Calculated properties

monoclinic (P21/c) Hf0.5Zr0.5O2 with Te on 12.5% of the cation sites, stress-free, one quasi-random Hf14Zr14Te4O64 cell
functional: r²SCAN+rVV10
remark: not checked against measurements
direction-averaged optical permittivity: 4.97

B2 RuSi
functional: DFT (r2SCAN)
a: 2.914 Å
observed: a = 2.909 Å (CsCl type)

monoclinic (P21/c) Hf0.5Zr0.5O2 with Ga on 6.25% of the cation sites and compensating vacancies on 1.56% of the O sites, clamped to the polar phase's (001) plane at +2% biaxial strain, in its own lowest orientation, one quasi-random Hf15Zr15Ga2O63 cell
functional: DFT (r2SCAN)
remark: not checked against measurements
one third of the trace of the static dielectric tensor at fixed strain: 18.7
out-of-plane static dielectric constant at constant strain, long and twofold axes lying in the film plane: 20.9
direction-averaged optical permittivity: 4.62
smallest principal component of the clamped static dielectric tensor: 16.0
intermediate principal component of the static permittivity tensor (clamped): 19.1
maximum principal static dielectric constant, strain-clamped: 21.2

single W adatom on the Ta(110) surface whose outermost layer is one-quarter In
functional: r²SCAN+rVV10
remark: the added element's arrangement is assumed
energy change on exchange with a surface atom: -2.231 eV

the aqueous conversion of [Cu(C6H12NO4)(H2O)] (roughly tetrahedral, singlet, ligand bound by 1 alcohol OH, 1 amine N and 1 carboxyl O, protonated at alcohol O and coordinated alcohol O) to [Cu(C6H12NO4)] (seesaw, singlet, ligand bound by 2 alcohol OH, 1 amine N and 1 carboxyl O, protonated at coordinated alcohol O ×2), balanced by liquid water; ligand, in any protonation state: bicinate
functional: ωB97M-V/SMD//B3LYP-D4 with no outer waters
remark: not checked against measurements
standard Gibbs free energy change at 25 °C: 14.7 kJ mol⁻¹

polar Pca2₁ phase of HfO2 with 6.25 cat.% In and 6.25 cat.% Ta, zero pressure, single Hf28In2Ta2O64 SQS realization, uniform (no nucleation or domain walls) switching via Pbcm with through-plane O displacement past the cations
functional: HSE06 on r²SCAN+rVV10 geometries
computed electronic band gap (at the transition state): 5.3 eV

Ir(111), with a quarter layer of O in fcc hollows (2×2), after adsorbing 3.9 Cl per nm², removal of one surface atom as IrCl(g), 1.02 nm² cell
functional: rev-vdW-DF2//r²SCAN+rVV10
remark: not checked against measurements; an upper bound
lowest removal energy found among the sites, with any ligands supplied by the surface: 7.66 eV

shorted BaTiO3-based FeCAP (P4mm phase, (001) orientation) with Pt(001) electrodes, 17 cation planes thick, ending in TiO2, fcc Pt strained to fit the film, abrupt single-domain model
functional: LDA on r²SCAN+rVV10 geometries
remark: the same calculation in HSE06 missed its lab check; carriers spilled into the film in r2SCAN+rVV10, so barriers and fields reflect a pinned band edge, not the interface
n-type SBH (polarization away from the interface): 0.21 eV
electron Schottky barrier height with polarization pointing toward the interface: -0.29 eV
hole Schottky barrier height with polarization pointing away from the interface: 1.55 eV
φ_Bp at the interface where P points from the film into the electrode: 2.05 eV